Simulation summary

Within LAK on r2SCAN geometries, an O atom (neighbours Ga at 1.86 Å (which has 4 O), Zn at 1.90 Å (4 O), Ga at 1.98 Å (4 O); 2.57 Å from the defect) at an O vacancy (charge +1; the missing O was bonded to 2 Ga and 1 Zn; nearest metals Ga at 1.7 Å, Ga at 2.5 Å, Zn at 2.6 Å, Ga at 2.9 Å and Ga at 3.5 Å) in amorphous In-Ga-Zn oxide (In:Ga:Zn = 1:4:1) (remark: a learned potential made the glass; it may ionize in a larger cell; this form is never the stable one in HSE06) is found to have a s-like net spin within the atom's PAW radius of 0.013 electrons and an on-site p spin magnetisation within the PAW radius of 0.041 electrons.